First-principles data

r²SCAN+U predicts that CsMnCl3·2H2O (space group Pcca) has a calculated least direct gap of 4.78 eV.
HSE06 hybrid DFT predicts that Cs3NaCr2Br9 (space group P-3m1) has a calculated least direct gap of 0.40 eV.
HSE06 hybrid DFT predicts that IrSnV (space group F-43m) has a calculated least direct gap of 1.68 eV, a calculated band gap with spin-orbit coupling of 1.17 eV and a calculated least direct gap with spin-orbit coupling of 1.43 eV.
HSE06 hybrid DFT gives Br2NbSSe (space group P-1) a calculated least direct gap of 2.34 eV and a calculated band gap with spin-orbit coupling of 2.27 eV.